BaNi2Ga3 in No. 63 | r²SCAN | reflectance (450 nm) 49 % | reflectance (550 nm) 48 % | reflectance (633 nm) 50 % | reflectance (650 nm) 50 %
Sn4SbSe3 in No. 139 | r2SCAN+rVV10 | interband ε2 (3 eV) 17 | interband ε2 (5 eV) 3.7